Compound & Space group & Theory & Elastic constant C13 [GPa] & Elastic constant C33 [GPa] & Elastic constant C44 [GPa] \\
\hline
ScCdInO4 & R3m & LDA & 106.8 & 253.8 & 26.70 \\
tantalum molybdenum nitride TaMoN$_2$ & #164 & GGA-PBEsol & 207.7 & 823.6 & 288.1 \\